Al4RuGdGe2 in #166 / r²SCAN / formation energy -0.52 eV per atom
Zn2MgPr in #225 / GGA-PBE / formation energy -0.33 eV per atom
Li4Rh2PbAs in I-42d, no spin / r²SCAN / formation energy -0.48 eV per atom
UNaN2 in #194 / r²SCAN / formation energy -1.26 eV per atom
chalcopyrite-type zinc silicon diphosphide / HSE / formation energy -0.39 eV per atom; vs experimental value: formation enthalpy = -123.9 kJ/mol
indium monoarsenide in #129 / GGA-PBE / formation energy 0.02 eV per atom; vs experimental value: InAs (F-43m): formation enthalpy = -58.6 kJ/mol (298 K)
RuLaC2 in #63 / r²SCAN / formation energy -0.27 eV per atom
VTiNaO4 in #11 / r²SCAN / formation energy -2.80 eV per atom
Bi2YO4Br in #123 / r2SCAN+rVV10 / formation energy -2.23 eV per atom
GaRb2CsO3 in #12 / r2SCAN+rVV10 / formation energy -1.78 eV per atom
Cd2AsBr2 in #14 / r2SCAN+rVV10 / formation energy -0.68 eV per atom
CoRb2S3 in #12 / r²SCAN / formation energy -0.87 eV per atom